NiRuSi4 in P4/mmm, No. 123 | PBE+rVV10L | density of states within about 0.4 eV of the Fermi level 0.354 states/eV per atom
FeAl2O4 in Fd-3m, Bi substituting for Fe, 1 in 4 | DFT-PBEsol (remark: doubtful) | density of states within about 0.4 eV of the Fermi level 0.336 states/eV per atom | spin polarisation near the Fermi level -38.71 %
ScV2N2Br in P-6m2, No. 187, neutral N-site vacancy, supercell of 24 atoms | DFT-PBEsol | density of states within about 0.4 eV of the Fermi level 0.729 states/eV per atom | spin polarisation near the Fermi level 1.93 % | net spin moment of the cell 0.640 μB | largest spin moment on one atom 0.124 μB
β-gold monoselenide, P-on-Se substitution, 1/18 substitution | PBE+D3 | density of states within about 0.4 eV of the Fermi level 0.228 states/eV per atom
Ti2CN in Pmm2, No. 25, O-on-C substitution, doped with 12.5% oxygen | DFT (r2SCAN) (remark: doubtful) | density of states within about 0.4 eV of the Fermi level 0.619 states/eV per atom
Pt2SSe3 in Pm, In substituting for Pt (next to 2 S and 4 Se), 12.5% In | PBE+D3(BJ) | density of states within about 0.4 eV of the Fermi level 0.236 states/eV per atom
Rb2SbCl6 in Fm-3m, No. 225 | DFT-PBEsol (remark: doubtful) | density of states within about 0.4 eV of the Fermi level 0.247 states/eV per atom
covellite CuS in P63/mmc, Ag substituting for Cu (3-fold site), 16.7% Ag | DFT-PBEsol | density of states within about 0.4 eV of the Fermi level 0.323 states/eV per atom
ordered Ti0.5Zr0.5Si2 in Pm, No. 6 | DFT (r2SCAN) | density of states within about 0.4 eV of the Fermi level 0.249 states/eV per atom
TiNbO4 in Cm, No. 8 | r²SCAN+rVV10 (remark: doubtful) | density of states within about 0.4 eV of the Fermi level 0.374 states/eV per atom
ordered Nb0.5Ta0.5Si in Pmm2, No. 25 | DFT-PBEsol | density of states within about 0.4 eV of the Fermi level 0.402 states/eV per atom
CSi7 in P-4m2, No. 115, neutral C-site vacancy, supercell of 32 atoms | DFT-PBEsol | density of states within about 0.4 eV of the Fermi level 0.113 states/eV per atom
Si3GeSn2 in P3m1, No. 156 | DFT-PBEsol | density of states within about 0.4 eV of the Fermi level 0.058 states/eV per atom
SnTe2, sheet | DFT-PBEsol | density of states within about 0.4 eV of the Fermi level 0.503 states/eV per atom
hcp Cu in P63/mmc | DFT-PBE | density of states within about 0.4 eV of the Fermi level 0.315 states/eV per atom
HfZrNbN3 in P21/m, No. 11 | DFT-PBE | density of states within about 0.4 eV of the Fermi level 0.338 states/eV per atom
SnPbSi6C4Ge4 in Pm, No. 6 | RPBE | density of states within about 0.4 eV of the Fermi level 0.276 states/eV per atom
NbW3S4Se4 in P3m1, No. 156, neutral Se-site vacancy (site 3 of 4), supercell of 36 atoms | PBE+D3(BJ) | density of states within about 0.4 eV of the Fermi level 0.219 states/eV per atom
L12 YPt3 in Pm-3m | DFT-PBEsol | density of states within about 0.4 eV of the Fermi level 0.605 states/eV per atom
TiReSi in P31m, No. 157, Mo-on-Re substitution, 1/9 substitution | AM05 | density of states within about 0.4 eV of the Fermi level 0.348 states/eV per atom
ordered Hf0.25Zr0.5Ti0.25Si in Pm, No. 6, neutral Zr-on-Ti antisite, supercell of 32 atoms | DFT (r2SCAN) | density of states within about 0.4 eV of the Fermi level 0.298 states/eV per atom
Hf3Co2Si3 in Cmcm, No. 63 | r²SCAN+rVV10 | density of states within about 0.4 eV of the Fermi level 0.660 states/eV per atom
Si5C2Ge3 in Cm, Al substituting for Si (site 3 of 5), 1 in 15 | DFT (r2SCAN) | density of states within about 0.4 eV of the Fermi level 0.131 states/eV per atom
Re3MoO12 in Cmmm, No. 65, H-on-O substitution (site 5 of 7), doped with 8.33% hydrogen | DFT-PBEsol (remark: doubtful) | density of states within about 0.4 eV of the Fermi level 0.308 states/eV per atom